Calculated properties

Within r²SCAN, Ru6Ag6CuNi3 (space group Fmm2) is found to have a longest distance from Cu to its first shell of neighbours of 2.966 Å.

CuBS2 (space group P2_1) (+1.5% uniaxial strain along [001]) was studied in HSE, where its longest distance from Cu to its first shell of neighbours equals 2.849 Å and its mean transverse strain equals -0.492 %.

Within r²SCAN, CuSn2Sb3 (space group Cm) (+1% biaxial strain in the (001) plane) is found to have a longest distance from Cu to its first shell of neighbours of 2.574 Å and a strain normal to the (001) plane of -0.615 %.

Within r²SCAN, Ba2CuO3 (space group Immm) (-1.6% biaxial strain in the (001) plane) is found to have a longest distance from Cu to its first shell of neighbours of 2.025 Å and a strain normal to the (001) plane of 1.295 %.

Within r²SCAN, orthorhombic SrCuO2 (at 10 GPa) is found to have a longest distance from Cu to its first shell of neighbours of 1.930 Å and a change in volume of -8.701 %.

ScCu3O6 (space group Cmmm) (-1.5% uniaxial strain along [010]) was studied in r²SCAN, where its longest distance from Cu to its first shell of neighbours equals 2.000 Å and its mean transverse strain equals 0.487 %.

Within HSE, wurtzite-derived β-copper(I) gallium oxide is found to have a longest distance from Cu to its first shell of neighbours of 2.345 Å.

Within r²SCAN, Ca2Co2CuO5 (space group Amm2) is found to have a longest distance from Cu to its first shell of neighbours of 1.943 Å.

Within r²SCAN, alpha-BaCu2Se2 (+2.4% biaxial strain in the (001) plane) is found to have a longest distance from Cu to its first shell of neighbours of 2.836 Å and a strain normal to the (001) plane of -1.704 %.

Ag2CuIn4 (space group C2/m) (at 1 GPa) was studied in r²SCAN, where its longest distance from Cu to its first shell of neighbours equals 2.704 Å and its change in volume equals -1.413 %.

CuPtCo2O4 (space group P2/c) (at 2 GPa) was studied in r²SCAN, where its longest distance from Cu to its first shell of neighbours equals 1.918 Å and its change in volume equals -0.896 %.

Within r²SCAN, Ag3Cu3Pt (space group Cmcm) (+1% biaxial strain in the (100) plane) is found to have a longest distance from Cu to its first shell of neighbours of 3.118 Å and a strain normal to the (100) plane of -1.153 %.

Within r²SCAN, Sr2Cu2O5 (space group Pbam) (-1.2% uniaxial strain along [100]) is found to have a longest distance from Cu to its first shell of neighbours of 2.075 Å and a mean transverse strain of 0.328 %.

Cu2HgGeSe2Te2 (space group Amm2) (+1.2% uniaxial strain along [100]) was studied in r²SCAN, where its longest distance from Cu to its first shell of neighbours equals 2.580 Å and its mean transverse strain equals -0.407 %.

Within r²SCAN, copper(II) molybdate-III (space group P-1) (+1% biaxial strain in the (001) plane) is found to have a longest distance from Cu to its first shell of neighbours of 1.981 Å and a strain normal to the (001) plane of -0.909 %.

SrCuSe2 (space group Cmcm) was studied in r²SCAN, where its longest distance from Cu to its first shell of neighbours equals 2.439 Å.

Within r²SCAN, CuHg2AlSe4 (space group Cm) (+2% uniaxial strain along [001]) (remark: doubtful) is found to have a longest distance from Cu to its first shell of neighbours of 2.898 Å.

NbWPtCu (space group Pmm2) (at 4 GPa) was studied in r²SCAN, where its longest distance from Cu to its first shell of neighbours equals 2.818 Å and its change in volume equals -1.567 %.

Within r²SCAN, AgCuAu2Sn2 (space group Immm) (-1% uniaxial strain along [100]) is found to have a longest distance from Cu to its first shell of neighbours of 3.060 Å and a mean transverse strain of 0.384 %.

IrCu2Al4 (space group Cmmm) (at 4.5 GPa) was studied in r²SCAN, where its longest distance from Cu to its first shell of neighbours equals 3.019 Å and its change in volume equals -2.802 %.

Within r²SCAN, Y4CoCuS2 (space group Amm2) (-3% biaxial strain in the (001) plane) is found to have a longest distance from Cu to its first shell of neighbours of 2.454 Å and a strain normal to the (001) plane of 2.261 %.

Within r²SCAN, CuGe2As3 (space group Cc) (at 1 GPa) is found to have a longest distance from Cu to its first shell of neighbours of 2.350 Å and a change in volume of -1.325 %.